{"formula": "Ba3Ge2Si2", "sg": "Immm, no. 71", "case": "(001) plane strained biaxially by +2.25%", "xc": "PET-OMAD-S (machine-learned potential)", "total energy per atom referenced to zero strain [meV/atom]": 6.108, "average in-plane stress (tensile positive) [GPa]": 1.486}
{"formula": "CrVW3N5", "sg": "R3m, no. 160", "xc": "r²SCAN", "remark": "not the ground state", "electronic DOS in a window of about ±0.2 eV centered on the Fermi energy [states/eV per atom]": 0.506, "DOS spin polarization near EF [%]": 41.71, "largest atomic spin magnetic moment [Bohr magnetons]": 2.567}
{"formula": "AgAlTe2", "sg": "Amm2", "xc": "r²SCAN+D4", "optical reflectance for 589 nm light [%]": 27.97, "real refractive index (589 nm)": 3.189, "k (589 nm)": 0.401, "real refractive index (193 nm)": 1.478, "k (193 nm)": 2.062}
{"formula": "Ga3Al3As2Sb4", "sg": "P3m1", "case": "-0.8% biaxial strain in the (10-10) plane", "xc": "PET-OMat-S+D3(BJ) (machine-learned potential)", "atomic volume [Å^3/atom]": 26.8}
{"formula": "C10H12N2O8S2", "sg": "P-1", "xc": "r²SCAN+D3(BJ)", "computed smallest valence-to-conduction band gap at the same k-point [eV]": 3.856}
{"formula": "NiPtCo5Fe5", "sg": "Imm2, no. 44", "case": "(001) plane strained biaxially by +1%", "xc": "r²SCAN", "computed E_gap [eV]": 0.00}
{"formula": "RhVTi", "sg": "P2/c, no. 13", "case": "5 GPa", "xc": "GGA-PBEsol", "electronic DOS in a window of about ±0.4 eV centered on the Fermi energy [states/eV per atom]": 1.007}
{"formula": "Sc4SbTe4", "sg": "C2/m, no. 12", "case": "uniaxial strain ε = -2% along [001]", "xc": "r²SCAN", "a-axis lattice constant [angstrom]": 13.79, "unit cell dimension b [angstrom]": 4.160, "lattice constant c [angstrom]": 9.987, "density ρ [g/cm³]": 5.400, "mean NN distance [angstrom]": 2.906, "shortest Te nearest-neighbour distance [angstrom]": 2.891}
{"formula": "Mo2VReTe8", "sg": "Imm2", "case": "-2% biaxial strain in the (010) plane", "xc": "r²SCAN+rVV10", "longest Re–neighbour distance in the first coordination sphere [angstrom]": 2.680, "out-of-plane strain ε⊥ for the (010) orientation [%]": 1.080}
{"formula": "calcium silicon nitride", "sg": "P4/nmm, no. 129", "xc": "GGA-PBEsol", "k (193 nm)": 1.092}
{"formula": "Na2AgAuTe2", "sg": "P-6m2", "xc": "GGA-PBEsol", "K0 [GPa]": 34}
{"formula": "Al2Hg2FeMn3", "sg": "Fmmm, no. 69", "case": "keeping the Mn3FeZn2Al2 lattice", "xc": "optPBE-vdW", "electronic DOS in a window of about ±0.2 eV centered on the Fermi energy [states/eV per atom]": 0.591, "DOS spin polarization near EF [%]": -43.12, "largest atomic spin magnetic moment [Bohr magnetons]": 2.552}